DFT results

low-cristobalite SiO2(101) (NH2 coverage: 4.9 nm⁻²), gain peak (mostly the free N-H stretch of weakly hydrogen-bonded NH2 bonded to Hf and Si) in the infrared difference spectrum (after less before, reacting groups only, field normal to the surface, 20 cm-1 line width) of the step N-H* + Hf(NEtMe)4 → N-Hf(NEtMe)3* + HNEtMe, supercell cross-section 1.6 nm²; r²SCAN+rVV10 (remark: not checked against measurements; one of several forms of this termination; the product may have lower forms); infrared intensity gained (per cell, as that of one line of the same height): 21 km/mol